Computed values

At the harmonic transition-state theory on r2SCAN+rVV10//rev-vdW-DF2 level, the reaction AlH(Me-amd)* → Al(Me-amd)* + H* on Ni(111) (Me-amd: N,N'-dimethylacetamidinate) (remark: the same calculation in rev-vdW-DF2 missed its lab check on barriers; no saddle, as the path falls straight to the products) shows a log10 of the forward rate constant in s⁻¹ (200 °C) of 11.9, a log10 of the forward rate constant in s⁻¹ (300 °C) of 12.3, a log10 of the forward rate constant in s⁻¹ (400 °C) of 12.6 and a log10 of the backward rate constant in s⁻¹ (300 °C, per site at unit coverages) of 4.4.

At the harmonic transition-state theory on optB88-vdW//rev-vdW-DF2 level, the splitting of SiH3CH3* into CH3* and SiH3* on the silicon-terminated (10-12) face of TaSi2 already carrying 7.9 adsorbed bromine atoms per square nanometer (lateral cell area: 1.53 nm²) (remark: the same calculation in rev-vdW-DF2 missed its lab check on clean surfaces' barriers; the surface itself rearranges; an adsorbed state may be short-lived; the layer has a lower arrangement that the search missed; the layer rearranges into a higher form than its reference, and a lower one may exist; may include a further rebuilding of the surface) shows a log10 of the forward rate constant in s⁻¹ (200 °C) of -32.6, a log10 of the forward rate constant in s⁻¹ (300 °C) of -25.0, a log10 of the forward rate constant in s⁻¹ (400 °C) of -19.7 and a log10 of the backward rate constant in s⁻¹ (300 °C, per site at unit coverages) of -6.3.

According to harmonic transition-state theory on rev-vdW-DF2, the reaction SiH3CH3* → SiH2CH3* + H* on Si-terminated Mo5Si3(110) (remark: this method missed its lab check on barriers; the barrier may be too low, as DFT didn't follow the whole path; it probably has a faster way to split) has a log10 of the forward rate constant in s⁻¹ (200 °C) of 12.7, a log10 of the forward rate constant in s⁻¹ (300 °C) of 12.7, a log10 of the forward rate constant in s⁻¹ (400 °C) of 12.7, a log10 of the backward rate constant in s⁻¹ (300 °C, per site at unit coverages) of 6.6 and a log10 of the reaction probability per collision from the gas (300 °C) of 0.0.

At the harmonic transition-state theory on rev-vdW-DF2 level, the elementary step Al(CH3O)(CH3)2* → Al(CH3O)(CH3)* + CH3* on the Al-terminated D0₂₃-ZrAl3(110) slab (remark: this method missed its lab check on barriers; no saddle, as the path falls straight to the products) shows a log10 of the forward rate constant in s⁻¹ (200 °C) of 13.0, a log10 of the forward rate constant in s⁻¹ (300 °C) of 13.1, a log10 of the forward rate constant in s⁻¹ (400 °C) of 13.1, a log10 of the backward rate constant in s⁻¹ (300 °C, per site at unit coverages) of 11.1 and a log10 of the reaction probability per collision from the gas (300 °C) of 0.0.

At the harmonic transition-state theory on rev-vdW-DF2 level, the reaction Al(iPr-amd)I2* → Al(iPr-amd)I* + I* on Al/Cu-terminated η2-CuAl(001) (axes b < c < a) (iPr-amd: N,N'-diisopropylacetamidinate) (remark: this method missed its lab check on barriers; no saddle, as the path falls straight to the products) shows a log10 of the forward rate constant in s⁻¹ (200 °C) of 12.5, a log10 of the forward rate constant in s⁻¹ (300 °C) of 12.5, a log10 of the forward rate constant in s⁻¹ (400 °C) of 12.5, a log10 of the backward rate constant in s⁻¹ (300 °C, per site at unit coverages) of 9.2 and a log10 of the reaction probability per collision from the gas (300 °C) of 0.0.

At the harmonic transition-state theory on r2SCAN+rVV10//rev-vdW-DF2 level, formation of cyclo[CCCHCH(O)CHCH]* and H* from cyclo[CCHCHCH(O)CHCH]* on the Ir(100) facet (remark: the same calculation in rev-vdW-DF2 missed its lab check on barriers) shows a log10 of the forward rate constant in s⁻¹ (200 °C) of 8.2, a log10 of the forward rate constant in s⁻¹ (300 °C) of 9.1, a log10 of the forward rate constant in s⁻¹ (400 °C) of 9.8 and a log10 of the backward rate constant in s⁻¹ (300 °C, per site at unit coverages) of 7.3.

At the harmonic transition-state theory on optB88-vdW//rev-vdW-DF2 level, the reaction Cu(hfac)(cod)* → Cu(CF3C(O)CC(CF3)O)(cod)* + H* on Al-terminated θ-CuAl2(001) precovered with 13.7 H per nm² (1.83 nm² cell, cod: 1,5-cyclooctadiene, hfac: hexafluoroacetylacetonate) (remark: the same calculation in rev-vdW-DF2 missed its lab check on clean surfaces' barriers; the surface itself rearranges; the layer rearranges into a higher form than its reference, and a lower one may exist; an adsorbed state may be short-lived; it may split as it lands; may include a further rebuilding of the surface; may be too fast, as any rise to the separated fragments isn't counted) shows a log10 of the forward rate constant in s⁻¹ (200 °C) of -17.3, a log10 of the forward rate constant in s⁻¹ (300 °C) of -12.1 and a log10 of the forward rate constant in s⁻¹ (400 °C) of -8.4.

According to harmonic transition-state theory on RPBE//rev-vdW-DF2, the reaction Al(CH3)(Cp)* → Al(CH3)* + (Cp)* on Al/Rh-terminated RhAl(110) (remark: an adsorbate's ring lies on the surface, and has nearly left its metal) has a log10 of the forward rate constant in s⁻¹ (200 °C) of 11.4, a log10 of the forward rate constant in s⁻¹ (300 °C) of 11.7 and a log10 of the forward rate constant in s⁻¹ (400 °C) of 12.0.

At the harmonic transition-state theory on rev-vdW-DF2 level, CH3OH(ad) → CH3O(ad) + H(ad) on Cp/Mo(321) (Cp precoverage 2.4 × 10¹⁴ cm⁻²) (lateral cell area: 1.67 nm²) (remark: this method missed its lab check on clean surfaces' barriers; the layer has a lower arrangement that the search missed) shows a log10 of the forward rate constant in s⁻¹ (200 °C) of 12.0, a log10 of the forward rate constant in s⁻¹ (300 °C) of 12.2, a log10 of the forward rate constant in s⁻¹ (400 °C) of 12.3 and a log10 of the backward rate constant in s⁻¹ (300 °C, per site at unit coverages) of -2.7.

According to harmonic transition-state theory on RPBE//rev-vdW-DF2, the reaction Si3H8* → SiH3SiH2SiH2* + H* on Si-terminated CoSi2(111) precovered with 4.0 (Cp) per nm² (lateral cell area: 1.49 nm²) (remark: the layer has a lower arrangement that the search missed; the reactant is unbound in this method, so this means little) has a log10 of the forward rate constant in s⁻¹ (200 °C) of -8.5, a log10 of the forward rate constant in s⁻¹ (300 °C) of -5.0 and a log10 of the forward rate constant in s⁻¹ (400 °C) of -2.4.

According to harmonic transition-state theory on optB88-vdW//rev-vdW-DF2, the reaction Ru(PhEt)(chd)* → Ru(cyclo[CH2CHCHCHCHCH])(PhEt)* + H* on Ru(10-15) precovered with 5.9 O per nm² (1.69 nm² cell, PhEt: ethylbenzene, chd: 1,3-cyclohexadiene) (remark: the same calculation in rev-vdW-DF2 missed its lab check on clean surfaces' barriers; a bond is so stretched that an adsorbate may be little more than its pieces; the layer rearranges into a higher form than its reference, and a lower one may exist; the search may have missed a lower arrangement of the layer; may be too fast, as any rise to the separated fragments isn't counted) has a log10 of the forward rate constant in s⁻¹ (200 °C) of 12.1, a log10 of the forward rate constant in s⁻¹ (300 °C) of 12.2 and a log10 of the forward rate constant in s⁻¹ (400 °C) of 12.3.

At the harmonic transition-state theory on optB88-vdW//rev-vdW-DF2 level, the reaction Rh(MeCp)(chd)* → Rh(chd)* + (MeCp)* on Rh(111) precovered with 10.2 H per nm² (1.57 nm² cell, chd: 1,3-cyclohexadiene) (remark: the same calculation in rev-vdW-DF2 missed its lab check on clean surfaces' barriers; the path may rise further; only an estimate, as no saddle converged; may be too fast, as any rise to the separated fragments isn't counted) shows a log10 of the forward rate constant in s⁻¹ (200 °C) of 6.5, a log10 of the forward rate constant in s⁻¹ (300 °C) of 7.4 and a log10 of the forward rate constant in s⁻¹ (400 °C) of 8.0.

At the harmonic transition-state theory on optB88-vdW//rev-vdW-DF2 level, the elementary step CH2CH* → CH2C* + H* at the Hf/N-terminated (100) surface of HfN (remark: the same calculation in rev-vdW-DF2 missed its lab check on barriers) shows a log10 of the forward rate constant in s⁻¹ (200 °C) of -0.2, a log10 of the forward rate constant in s⁻¹ (300 °C) of 2.0, a log10 of the forward rate constant in s⁻¹ (400 °C) of 3.5 and a log10 of the backward rate constant in s⁻¹ (300 °C, per site at unit coverages) of 5.6.

According to harmonic transition-state theory on r2SCAN+rVV10//rev-vdW-DF2, Al(N(CH3)2)2F* → Al(N(CH3)2)2* + F* on the Al/Ru-terminated RuAl(110) surface (remark: the same calculation in rev-vdW-DF2 missed its lab check on barriers; the slab's lower magnetic state isn't used) has a log10 of the forward rate constant in s⁻¹ (200 °C) of -1.3, a log10 of the forward rate constant in s⁻¹ (300 °C) of 1.5, a log10 of the forward rate constant in s⁻¹ (400 °C) of 3.5, a log10 of the backward rate constant in s⁻¹ (300 °C, per site at unit coverages) of 11.1 and a log10 of the reaction probability per collision from the gas (300 °C) of 0.0.

At the harmonic transition-state theory on rev-vdW-DF2 level, the reaction W(CH3)6* → W(CH2)(CH3)5* + H* on Si-terminated tetragonal WSi2(112) precovered with 7.2 H per nm² (1.24 nm² cell) (remark: this method missed its lab check on clean surfaces' barriers; only an estimate, as no saddle converged; may be too fast, as any rise to the separated fragments isn't counted) shows a log10 of the forward rate constant in s⁻¹ (200 °C) of 4.6, a log10 of the forward rate constant in s⁻¹ (300 °C) of 5.9 and a log10 of the forward rate constant in s⁻¹ (400 °C) of 6.7.

At the harmonic transition-state theory on RPBE//rev-vdW-DF2 level, the dissociation of adsorbed CHC into adsorbed C2 and H on Si/Ti-terminated C54 TiSi2(131) (a < b < c setting) shows a log10 of the forward rate constant in s⁻¹ (200 °C) of 3.5, a log10 of the forward rate constant in s⁻¹ (300 °C) of 5.2, a log10 of the forward rate constant in s⁻¹ (400 °C) of 6.4 and a log10 of the backward rate constant in s⁻¹ (300 °C, per site at unit coverages) of 6.5.

According to harmonic transition-state theory on rev-vdW-DF2, the reaction CH3N* → CH3* + N* on Ni/Si-terminated NiSi(010) (axes b < a < c) (remark: this method missed its lab check on barriers) has a log10 of the forward rate constant in s⁻¹ (200 °C) of -4.3, a log10 of the forward rate constant in s⁻¹ (300 °C) of -1.2, a log10 of the forward rate constant in s⁻¹ (400 °C) of 0.9 and a log10 of the backward rate constant in s⁻¹ (300 °C, per site at unit coverages) of -5.5.

According to harmonic transition-state theory on RPBE//rev-vdW-DF2, SiF2CH3* → CH3* + SiF2* on the Si-terminated ZrSi2(021) surface (c < a < b) has a log10 of the forward rate constant in s⁻¹ (200 °C) of -4.8, a log10 of the forward rate constant in s⁻¹ (300 °C) of -1.8, a log10 of the forward rate constant in s⁻¹ (400 °C) of 0.4 and a log10 of the backward rate constant in s⁻¹ (300 °C, per site at unit coverages) of -3.1.

According to harmonic transition-state theory on RPBE//rev-vdW-DF2, the reaction SiH2Cl2* → SiH2Cl* + Cl* on Ru/Si-terminated CsCl-type RuSi(110) precovered with 16.5 Ru per nm² (0.97 nm² cell) (remark: the program warned about an electronic state; an adsorbed state may be short-lived; it may split as it lands; the surface itself rearranges; a lower path, on which other bonds change too, may exist; the path may rise further; only an estimate, as no saddle converged; the reactant is unbound in this method, so this means little) has a log10 of the forward rate constant in s⁻¹ (200 °C) of 13.0, a log10 of the forward rate constant in s⁻¹ (300 °C) of 13.1 and a log10 of the forward rate constant in s⁻¹ (400 °C) of 13.1.

According to harmonic transition-state theory on optB88-vdW//rev-vdW-DF2, the surface reaction Al(CH3)3Cl* + NiCl* ⟶ Al(CH3)2Cl* + Ni(CH3)Cl* on the Al-terminated Ni2Al3(10-11) slab (remark: the same calculation in rev-vdW-DF2 missed its lab check on barriers; the barrier may be far too high, as the path may not begin at the reactant's lowest pose; only an estimate, as no saddle converged) has a log10 of the forward rate constant in s⁻¹ (200 °C, per site at unit coverages) of -6.2, a log10 of the forward rate constant in s⁻¹ (300 °C, per site at unit coverages) of -3.4, a log10 of the forward rate constant in s⁻¹ (400 °C, per site at unit coverages) of -1.5 and a log10 of the backward rate constant in s⁻¹ (300 °C, per site at unit coverages) of -6.7.

At the harmonic transition-state theory on rev-vdW-DF2 level, IrF6(ad) → IrF5(ad) + F(ad) on Al/Ir-terminated IrAl(110) precovered with CH3 at 6.8 × 10¹⁴ cm⁻² (lateral cell area: 1.02 nm²) (remark: this method missed its lab check on clean surfaces' barriers; an adsorbed state may be short-lived; the saddle has no imaginary mode on a rigid slab; may be too fast, as any rise to the separated fragments isn't counted) shows a log10 of the forward rate constant in s⁻¹ (200 °C) of 12.6, a log10 of the forward rate constant in s⁻¹ (300 °C) of 12.7 and a log10 of the forward rate constant in s⁻¹ (400 °C) of 12.7.

At the harmonic transition-state theory on rev-vdW-DF2 level, the surface reaction CH3NN_ads → CH2NN_ads + H_ads on single-crystal Pt(111) (remark: this method missed its lab check on barriers) shows a log10 of the forward rate constant in s⁻¹ (200 °C) of 2.2, a log10 of the forward rate constant in s⁻¹ (300 °C) of 4.0, a log10 of the forward rate constant in s⁻¹ (400 °C) of 5.2 and a log10 of the backward rate constant in s⁻¹ (300 °C, per site at unit coverages) of 4.5.

At the harmonic transition-state theory on optB88-vdW//rev-vdW-DF2 level, the elementary step MoNBr2* → MoBr2* + N* over Mo/N-terminated β-Mo2N(001) (remark: the same calculation in rev-vdW-DF2 missed its lab check on barriers; a lower path, on which other bonds change too, may exist; a much lower path may exist) shows a log10 of the forward rate constant in s⁻¹ (200 °C) of 0.1, a log10 of the forward rate constant in s⁻¹ (300 °C) of 2.4, a log10 of the forward rate constant in s⁻¹ (400 °C) of 4.0 and a log10 of the backward rate constant in s⁻¹ (300 °C, per site at unit coverages) of 1.1.

At the harmonic transition-state theory on rev-vdW-DF2 level, the reaction Mo((CH3)3CN)2(N(CH3)2)2* → Mo((CH3)3CN)2(CH3NCH2)(N(CH3)2)* + H* on Si-terminated tetragonal MoSi2(112) precovered with 4.8 H per nm² (lateral cell area: 1.65 nm²) (remark: this method missed its lab check on clean surfaces' barriers; the barrier may be far too high, as the path may not begin at the reactant's lowest pose; the surface itself rearranges; the layer rearranges into a higher form than its reference, and a lower one may exist; may be too fast, as any rise to the separated fragments isn't counted) shows a log10 of the forward rate constant in s⁻¹ (200 °C) of 0.9, a log10 of the forward rate constant in s⁻¹ (300 °C) of 2.7, a log10 of the forward rate constant in s⁻¹ (400 °C) of 4.0 and a log10 of the reaction probability per collision from the gas (300 °C, if the layer doesn't block it) of 0.0.

According to harmonic transition-state theory on r2SCAN+rVV10//rev-vdW-DF2, the surface reaction SiBrN(CH3)2* → N(CH3)2* + SiBr* on the Si termination of HfSi(210) indexed with b < c < a (remark: the same calculation in rev-vdW-DF2 missed its lab check on barriers) has a log10 of the forward rate constant in s⁻¹ (200 °C) of 2.9, a log10 of the forward rate constant in s⁻¹ (300 °C) of 4.7, a log10 of the forward rate constant in s⁻¹ (400 °C) of 6.1 and a log10 of the backward rate constant in s⁻¹ (300 °C, per site at unit coverages) of 8.2.

According to harmonic transition-state theory on RPBE//rev-vdW-DF2, Ni(PF3)4* → Ni(PF3)3* + PF3* over NiAl(110) terminated by Al and Ni, CH3CH(CH2)CH3 precoverage 1.8 nm⁻² (lateral cell area: 1.64 nm²) (remark: only an estimate, as no saddle converged; may be too fast, as any rise to the separated fragments isn't counted; the reactant is unbound in this method, so this means little) has a log10 of the forward rate constant in s⁻¹ (200 °C) of -12.4, a log10 of the forward rate constant in s⁻¹ (300 °C) of -7.9 and a log10 of the forward rate constant in s⁻¹ (400 °C) of -4.7.

According to harmonic transition-state theory on rev-vdW-DF2, the reaction Si3H8* → SiH3SiHSiH3* + H* on Si-terminated PtSi(011) (axes b < a < c) precovered with 15.8 Si per nm² (1.58 nm² cell) (remark: this method missed its lab check on clean surfaces' barriers; the surface itself rearranges; the search may have missed a lower arrangement of the layer) has a log10 of the forward rate constant in s⁻¹ (200 °C) of 6.2, a log10 of the forward rate constant in s⁻¹ (300 °C) of 7.2, a log10 of the forward rate constant in s⁻¹ (400 °C) of 7.9 and a log10 of the reaction probability per collision from the gas (300 °C) of -4.6.

According to harmonic transition-state theory on rev-vdW-DF2, the AlI3* → AlI2* + I* elementary reaction on Al-terminated Al3Ti ((110) facet) with an I precoverage of 6.4 per nm² (lateral cell area: 1.4 nm²) (remark: this method missed its lab check on clean surfaces' barriers; the layer rearranges into a higher form than its reference, and a lower one may exist; an adsorbed state may be short-lived; it may split as it lands; the layer has a lower arrangement that the search missed; the surface itself rearranges; only an estimate, as no saddle converged; may be too fast, as any rise to the separated fragments isn't counted; the reactant is unbound in this method, so this means little) has a log10 of the forward rate constant in s⁻¹ (200 °C) of 4.7, a log10 of the forward rate constant in s⁻¹ (300 °C) of 6.0 and a log10 of the forward rate constant in s⁻¹ (400 °C) of 6.9.

At the harmonic transition-state theory on RPBE//rev-vdW-DF2 level, MoF* dissociation to Mo* + F* on F-precovered (5.9 nm⁻²) Si-terminated Mo3Si(110) (lateral cell area: 1.35 nm²) (remark: the layer rearranges into a higher form than its reference, and a lower one may exist; the barrier may be too high, as the path starts above the reactants' lowest state; may be too fast, as any rise to the separated fragments isn't counted) shows a log10 of the forward rate constant in s⁻¹ (200 °C) of -1.9, a log10 of the forward rate constant in s⁻¹ (300 °C) of 0.5 and a log10 of the forward rate constant in s⁻¹ (400 °C) of 2.3.